gas-phase reaction Ir(EtCp)(CO)2 + H2 → IrH(CO)2 + EtCpH | transition-state theory on ωB97M(2)//PBE0-D3(BJ) (remark: not checked against measurements; the saddle lies below the separated products; oxidative addition wasn't searched) | log10 of the pseudo-first-order rate constant in s⁻¹ at 100 Pa of co-reactant and 200 °C: -15.9 | log10 of the pseudo-first-order rate constant in s⁻¹ at 100 Pa of co-reactant and 300 °C: -11.6 | log10 of the pseudo-first-order rate constant in s⁻¹ at 100 Pa of co-reactant and 400 °C: -9.3
the gas-phase reaction Hf(MeCp)2Me(OMe) + H2O → Hf(MeCp)2(OH)(OMe) + CH4 | transition-state theory on ωB97M(2)//PBE0-D3(BJ) (remark: not checked against measurements; the barrier from the reactants' complex may be much higher) | log10 of the pseudo-first-order rate constant in s⁻¹ at 100 Pa of co-reactant and 200 °C: -4.8 | log10 of the pseudo-first-order rate constant in s⁻¹ at 100 Pa of co-reactant and 300 °C: -3.6 | log10 of the pseudo-first-order rate constant in s⁻¹ at 100 Pa of co-reactant and 400 °C: -2.8